Calculations on orthorhombic Cd2SiO4 (cadmium orthosilicate) (Pnma, No. 62) with a search for surface states (r2SCAN) (remark: may differ on a face or cut of like energy) yield a computed surface E_g with a semi-local functional of 1.93 eV.

Calculations on orthorhombic Ca2SnO4 (calcium orthostannate) (Pbam, No. 55) with a search for surface states (r2SCAN) (remark: may differ on a face or cut of like energy) yield a computed surface E_g with a semi-local functional of 2.91 eV.

Calculations on tetragonal CuGa3As2Se2 (P-4m2, No. 115) with a search for surface states (r2SCAN+rVV10) yield a computed surface E_g with a semi-local functional of 0.34 eV.

With a search for surface states (r2SCAN), we obtain for Sc2Ti2O7 (C2/m) (remark: may differ on a face or cut of like energy) a computed surface E_g with a semi-local functional of 4.07 eV.

Calculations on orthorhombic CaB2C6 (Fmm2, No. 42) with a search for surface states (r2SCAN) (remark: may differ on a face or cut of like energy) yield a computed surface E_g with a semi-local functional of 0.00 eV.

With a search for surface states (r2SCAN), we obtain for rhombohedral AlSiTe (R-3m, No. 166) a computed surface E_g with a semi-local functional of 1.47 eV.

Calculations on cubic antiperovskite Mg3SbN with a search for surface states (r2SCAN) (remark: may differ on a face or cut of like energy) yield a computed surface E_g with a semi-local functional of 1.21 eV.

Calculations on tetragonal Cu2InBS4 (I-4, No. 82) with a search for surface states (r2SCAN) yield a computed surface E_g with a semi-local functional of 1.56 eV.